La2YNi2 [Cmmm, orthorhombic] | r2SCAN | bulk modulus 54 GPa
LaRhZn2 [Cmcm, orthorhombic] | r2SCAN | nearest neighbours (Rh–Zn) 2.61 Å | nearest neighbours (La–Rh) 2.63 Å
Ba2Ag4Sn3Ge [P-4m2, tetragonal] | r2SCAN | colour CIELAB (L*) 72 | colour CIELAB (a*) 12 | colour CIELAB (b*) 5 | colour CIELAB (C*) 13
K3NaTh2O6 [C2/c] | r2SCAN | distance to the next valence band 0.00 eV
TaNb6Bi [Pm-3, cubic] | r2SCAN | absorption of a small sphere in water (400 to 700 nm) 12 μm²/μm³ | absorption of a small sphere in water (700 to 1350 nm) 3.2 μm²/μm³
Ag2NiRhF8 [P2/m, monoclinic] | r2SCAN+U | net magnetic moment 0.1 μB per atom
Na4IrSbO6 [C2, monoclinic] | r2SCAN | calculated least direct gap with spin-orbit coupling 1.72 eV
LaFe3Al2 [P6/mmm] | r2SCAN | electrons per atom (filled shells, La 5d) 2.7 | band centre from the Fermi level (filled shells, La 5d) -2.11 eV | electrons per atom (filled shells, La 4f) 0.2 | band centre from the Fermi level (filled shells, La 4f) -1.60 eV | electrons per atom (filled shells, Fe 3d) 6.7 | band centre from the Fermi level (filled shells, Fe 3d) -2.36 eV